First-principles data

Compound, Space group, Case, Theory, Result, lab value
CoSn2, I4/mcm, "Fe substituting for Co, 1 in 8", DFT (r2SCAN), a-axis length 6.307 angstrom; lattice parameter c 5.437 angstrom; mean dopant–neighbour distance over the 10 closest atoms 2.710 angstrom; relative change in mean atomic volume 0.042 %, -
VTe2, P-3m1, -, r²SCAN+rVV10, a-axis length 3.710 angstrom; lattice parameter c 6.543 angstrom, "a = 3.689, c = 6.405 Å (CdI2 type)"
As₃Ba₂Pd₄Zn, P4̄m2, "Cu substitutional on Pd (site 2 of 3), 1 out of 16", DFT (r2SCAN), a-axis length 4.519 angstrom; lattice parameter c 10.21 angstrom; mean dopant–neighbour distance over the 4 closest atoms 2.540 angstrom; relative change in mean atomic volume -0.382 %, -
1T-S₂Ta, -, -, r²SCAN+rVV10, a-axis length 3.366 angstrom; lattice parameter c 5.950 angstrom, "a = 3.36, c = 5.9 Å (octahedral coordination)"
La₂Mg, I4/mmm, "Sr substitutional on La, 1 out of 18", DFT (r2SCAN), a-axis length 4.037 angstrom; lattice parameter c 12.46 angstrom; mean dopant–neighbour distance over the 14 closest atoms 3.814 angstrom; relative change in mean atomic volume 1.522 %, -
HgSe₆Zn₅, P1, "Cu substitutional on Zn (site 1 of 5), 1 out of 20", DFT (r2SCAN), a-axis length 4.027 angstrom; b 6.664 angstrom; lattice parameter c 10.76 angstrom; mean dopant–neighbour distance over the 4 closest atoms 2.420 angstrom; relative change in mean atomic volume -0.554 %, -
C₄HfNb₃, Cmmm, "Sc substitutional on Nb (site 1 of 2), 1 out of 12", DFT (r2SCAN), a-axis length 6.395 angstrom; b 9.048 angstrom; lattice parameter c 3.199 angstrom; mean dopant–neighbour distance over the 6 closest atoms 2.270 angstrom; relative change in mean atomic volume 0.419 %, -
Ca7Mg2N6, C2/m, "S substituting for N (5-fold site), 1 in 12", hybrid DFT (HSE06), a-axis length 6.276 angstrom; b 12.69 angstrom; lattice parameter c 6.396 angstrom; mean dopant–neighbour distance over the 5 closest atoms 2.721 angstrom; relative change in mean atomic volume 4.040 %, -